Simulation summary

| Compound | Space group | Case | Theory | Remark | Result | lab value |
|---|---|---|---|---|---|---|
| rhombohedral MoS2 | - | two-dimensional structure, 4 ML | PBE+D2 | doubtful | electron affinity 4.20 eV | MoS2 (P63/mmc): electron affinity = 4 eV |
| ordered Mg0.75Zn0.25O | P4/mmm | (110) facet, 8.5 Å thin film | HSEsol | - | theoretical bandgap energy 4.03 eV | - |
| chalcopyrite CuGaSe2 | I-42d | Zn substituting for Ga, 1 in 8 | DFT-LDA | - | unit-cell edge length a 5.500 Å; lattice parameter c 11.04 Å; ⟨dNN⟩ (dopant site, 4-fold coordination) 2.400 Å; change in cell volume per atom -0.467 % | - |
| ZnN2H4Se | P2_1 | cadmium at the zinc position (Cd_{Zn}), substitution level 1/4 | GGA-PBEsol | - | unit-cell edge length a 3.924 Å; lattice parameter b 6.462 Å; lattice parameter c 7.275 Å; mean distance between the dopant and the closest atom 2.295 Å; change in cell volume per atom 3.462 % | - |